DFT results

HSE06 run on MnNb2 (space group I4/mmm, tetragonal) finished: calculated band gap = 0.00 eV
HSE06 run on NiSrCl6 (space group R-3m, rhombohedral) (remark: doubtful: it relaxed to a cell whose proportions differ from the given one's by over 8%) finished: calculated smallest direct gap = 1.714 eV, hole mass (harmonic mean over directions) = 2.870 m_e, shear modulus (Hill average) = 3.90 GPa, Young's modulus (Hill average) = 9.85 GPa, elastic constant C11 = 3.70 GPa, elastic constant C12 = 1.62 GPa
HSE12 run on GaIr3 (space group Cmmm, orthorhombic) finished: density of states within about 0.2 eV of the Fermi level = 0.382 states/eV per atom, mean Fermi velocity = 7.910 10⁵ m/s
DSH run on AuAgCs4PAs (space group Cm, monoclinic) finished: calculated band gap = 1.98 eV